Simulation summary

| compound | space group | system | method | calculated band-gap energy [eV] | experiment |
|---|---|---|---|---|---|
| trigonal Te | No. 154 | +3.6% uniaxial strain along [0001] | revPBE | 0.00 | unstrained Te (hexagonal, P3121): band gap 0.33 eV |